DFT results

L12 AlFe3 by GGA-PBE => DOS within ~0.2 eV of EF 0.506 states/eV per atom, average Fermi velocity 2.841 10⁵ m/s, spin polarization P close to the Fermi level -36.94 %, largest local spin magnetic moment μ_spin 2.335 μ_B; vs expt.: AlFe3 (Fm-3m): ordered moment = 2.2 μB (for Fe, Fe site with eight Fe neighbours)
SmPtNiSi2 (I4mm) by GGA-PBEsol => net magnetic moment μ 1.12 μ_B/atom
SnGeSi4O12 (C2), +1% biaxial strain in the (001) plane by HSE06@PBE => theoretical minimum direct energy gap 5.529 eV
TaSSe (P63mc, hexagonal) by PBE+D3(BJ) => bulk elastic modulus 55 GPa
Cs2Rb2NBr (Pm, monoclinic), same cell size and shape as Cs2Rb2NCl by GGA-PBEsol => mean nearest-neighbor separation 2.909 Å, Br-site bond distance averaged over the first neighbor shell 3.448 Å
ScInN2 (R-3m), +2.4% biaxial strain in the (0001) plane, other dimensions held by GGA-PBEsol => mean nearest-neighbor separation 2.301 Å, shortest N nearest-neighbour distance 2.281 Å, longest N–neighbour distance in the first coordination sphere 2.359 Å
Mn3Ag2Cu5 (P4/mmm), +1.6% biaxial strain in the (001) plane by LDA => net magnetic moment μ 1.05 μ_B/atom
SnZnO2 (tin zinc oxide) (P-4m2, tetragonal) by r²SCAN => DOS within ~0.2 eV of EF 0.058 states/eV per atom
51R-silicon carbide by PBE+D3 (remark: doubtful: it includes the strain energy of another functional's geometry) => formation enthalpy -0.29 eV per atom; vs expt.: SiC (3C, F-43m): formation enthalpy = -62.7 kJ/mol (298 K)
HfZr2O6 (hafnium zirconium oxide) (C2, monoclinic), uniaxial strain ε = +2.4% along [100] by AM05 => conduction-band effective mass 0.65 m₀
Ag-Cu-Co compound AgCu2Co (P-6m2, hexagonal) by EAM (force field) => minimum optical phonon frequency ω_min at the Γ point (imaginary modes negative) 51.32 cm⁻¹
HfTi4S3Se7 (P3m1, trigonal), biaxially strained by +2.4% in the (0001) plane by r²SCAN (remark: doubtful: the gap is so narrow that the bands may be crossed or inverted) => theoretical minimum direct energy gap 0.145 eV